Calculated properties

According to r2SCAN meta-GGA, an O atom (bonded to 1 In, 1 Ga and 2 Zn; 3.30 Å from the defect) at an O vacancy (charge +2; the missing O was bonded to 3 In and 1 Ga; nearest metals In at 2.2 Å, Ga at 2.4 Å, In at 2.4 Å, In at 2.6 Å and Ga at 3.4 Å) in am-InGaZnO4 (remark: not checked against measurements; a learned potential made the glass; without the cell's charged background, about 0.2 eV higher per unit of positive charge; with the core hole its sign may differ) has an initial-state O 1s core-level shift (CLS) from the mean O binding energy in the defect-free film of 0.29 eV and a change in the atom's initial-state O 1s binding energy on introducing the defect of 0.26 eV.